Calculated properties

r2SCAN + SOC predicts that conduction-band electrons in K2 O7 U2 in P21/c has a maximum PF/τ at room temperature of 8.3 ×10¹⁰ W/(m K² s), a maximum PF/τ at 600 K of 12 ×10¹⁰ W/(m K² s) and a maximum PF/τ at 900 K of 12 ×10¹⁰ W/(m K² s).
r2SCAN + SOC predicts that p-type conduction in O5 Te2 in P21 has a maximum PF/τ at room temperature of 9.7 ×10¹⁰ W/(m K² s), a maximum PF/τ at 600 K of 17 ×10¹⁰ W/(m K² s) and a maximum PF/τ at 900 K of 22 ×10¹⁰ W/(m K² s).